{"formula": "AgAl₃AsPTe₂", "sg": "I2₁2₁2₁, No. 24", "xc": "TPSS", "remark": "doubtful: it includes the strain energy of another functional's geometry", "energy of mixing from AgAl3As2Te2 and AgAl3P2Te2 in the P-4m2 structure [meV/atom]": 0.676}
{"formula": "Ag₂Al₆As₃PTe₄", "sg": "Fmm2, No. 42", "xc": "TPSS", "remark": "doubtful: it includes the strain energy of another functional's geometry", "energy of mixing from AgAl3As2Te2 and AgAl3P2Te2 in the P-4m2 structure [meV/atom]": 0.881}